Task: estimate the r2SCAN+rVV10 result for lutetium replacing tantalum in tantalum disilicide (No. 153) (substituted fraction x = 1/9).
Answer: substitution energy 0.7 eV

Q: What does MS1 give for a (010) film of MgCdS2 (about 13 Å thick, with Hg for the outermost Mg)?
A: The theoretical band gap is 0.0 eV.

Task: estimate the GGA-PBEsol result for the TaNbMoMn(110) surface (No. 99) (11.0 Å thick film).
Answer: work function 4.6 eV

Task: estimate the HSE result for a neutral Rh vacancy (14-fold site) in Ti2NbRh3 (P4/mmm) (24-atom cell).
Answer: density of states within about 0.4 eV of the Fermi level 0.470 states/eV per atom

Task: estimate the HSE result for LaScNi2Sn2 (No. 164).
Answer: density of states within about 0.4 eV of the Fermi level 0.367 states/eV per atom, shear modulus (Hill average) 50.31 GPa, Young's modulus (Hill average) 127.7 GPa, elastic constant C11 181.7 GPa, elastic constant C12 81.77 GPa and elastic constant C13 44.31 GPa

Task: estimate the HSE result for a neutral antimony-on-aluminum antisite (next to 3 As and 1 Sb) in Ga5Al2As4Sb3 (No. 1) (simulation box of 42 atoms).
Answer: theoretical gap between filled and empty levels 0.000 eV, net spin moment of the cell 0.000 μB and largest spin moment on one atom 0.000 μB

Q: What does HSEsol give for the (110) surface of MnCo2Ga3 (P4/mmm) (5.9 Å film) (remark: doubtful: it includes the strain energy of another functional's geometry)?
A: The surface energy is 1.2 J/m2.

Q: What does DFT-LDA give for chlorine replacing selenium in Cu2HgSiSe2Te2 (No. 5) (substituted fraction x = 1/8) (remark: doubtful: it includes the strain energy of another functional's geometry)?
A: The substitution energy is 0.4 eV.

Task: estimate the r²SCAN result for the (100) surface of NbW4Mo (C2/m) (3.9 Å film).
Answer: mean distance to the nearest neighbour 2.480 Å, distance between the film's outermost nuclei 2.292 Å and shortest distance between two atoms 2.359 Å

Task: estimate the r²SCAN result for silicon replacing cobalt in delafossite PdCoO2 (substituted fraction x = 1/7).
Answer: lattice constant a 2.815 Å, lattice constant c 17.84 Å, mean distance from the doped site to its 6 nearest neighbours 1.795 Å and change in volume per atom -0.261 %

Q: What does r²SCAN give for Mn2Ir2Co2GaSi (No. 115)?
A: The density of states within about 0.4 eV of the Fermi level is 0.383 states/eV per atom, the spin polarisation near the Fermi level is 56.06 % and the largest spin moment on one atom is 3.520 μB.

Q: What does WC give for a (110) film of YZrZn2 (about 7 Å thick (on the ordered crystal's own axes), with La for the outermost Y)?
A: The work function is 2.3 eV.

Q: What does DFT-LDA give for the PbCd2STe2(11-20) surface (No. 156) (11.7 Å thick film)?
A: The ionization potential is 5.3 eV.

Q: What does HSE give for a neutral magnesium-site vacancy (site 1 of 4) in Ba3SrMg8 (No. 156) (simulation box of 36 atoms)?
A: The density of states within about 0.4 eV of the Fermi level is 0.693 states/eV per atom.

Q: What does GGA-PBEsol give for the (010) surface of Ag2Au2AsF (Fdd2) (3.6 Å film)?
A: The surface energy is 0.6 J/m2.

Task: estimate the GGA-PBEsol result for the CaPtSn(10-10) surface (No. 189) (12.7 Å thick film).
Answer: surface energy 1.0 J/m2